{"compound": "Mn3B7O13Br", "space_group": "F-43c", "system": "spins 120° order", "method": "r2SCAN", "calculated band gap [eV]": 2.87}
{"compound": "C10H6F6N2O2", "space_group": "P-1", "method": "HSE06+D3(BJ)", "calculated band gap [eV]": 4.30}
{"compound": "orthorhombic MnAl6", "system": "-1.5% uniaxial strain along [001]", "observed": "unstrained MnAl6 (Cmcm): band gap 0 eV (metallic, no gap)", "method": "r2SCAN+rVV10", "calculated band gap [eV]": 0.00}
{"compound": "K3TeO3F3", "space_group": "R3", "system": "-1.5% biaxial strain in the (0001) plane", "method": "HSE06", "calculated band gap [eV]": 4.77}
{"compound": "Ba2IrInO6", "space_group": "C2/m", "method": "vdW-DF-C09", "calculated band gap [eV]": 0.00}
{"compound": "MnPd5", "space_group": "Amm2", "method": "PBEsol+DMFT", "calculated band gap [eV]": 0.00}
{"compound": "NaHCl2", "space_group": "Pnnm", "system": "+3% uniaxial strain along [010]", "method": "PBEsol", "calculated band gap [eV]": 5.48}
{"compound": "W2MoSe6", "space_group": "P-6m2", "system": "-0.75% biaxial strain in the (0001) plane", "method": "evGW0@r2SCAN", "calculated band gap [eV]": 1.54}
{"compound": "W3CrO12", "space_group": "Cm", "system": "+2% biaxial strain in the (001) plane", "method": "PBEsol", "calculated band gap [eV]": 1.34}
{"compound": "β-BiFeO3", "space_group": "Pnma", "system": "at 2 GPa", "method": "PBEsol", "remark": "not the ground state", "calculated band gap [eV]": 0.00}
{"compound": "Sc6SnTe4S", "space_group": "C2/m", "system": "on the lattice of Sc6GeTe4S", "method": "OFR2", "calculated band gap [eV]": 0.00}
{"compound": "ordered Mg0.5Zn0.5S0.5Se0.5", "space_group": "Pm", "system": "+1.6% biaxial strain in the (001) plane, other dimensions held", "method": "HSE06", "calculated band gap [eV]": 3.03}
{"compound": "Y2SSe2", "space_group": "R3m", "method": "DD-RSH-CAM", "calculated band gap [eV]": 3.12}
{"compound": "Ti3Mo2C2N3", "space_group": "R3m", "method": "r2SCAN", "calculated band gap [eV]": 0.00}
{"compound": "GeTiO3", "space_group": "P4mm", "method": "sX-LDA", "calculated band gap [eV]": 2.58}
{"compound": "NaRhS2", "space_group": "R3m", "method": "HSEsol+SOC", "calculated band gap [eV]": 1.95}